antifluorite Li2Te was studied in HSE06@PBE, where its calculated direct gap Eg,dir equals 4.035 eV.